First-principles data

Task: estimate the r2SCAN meta-GGA result for the N_O-V_O associate in monoclinic hafnium oxide (minimum-energy configuration at every charge state) (remark: the supercell may bias an open shell's anisotropy; not checked against measurements).
Answer: rate of change of formation energy with (001) in-plane biaxial tensile strain at charge 0 8 meV/% and slope of defect formation energy vs. axial tensile strain, uniaxial stress in the [100] direction, q = 0 -11 meV/%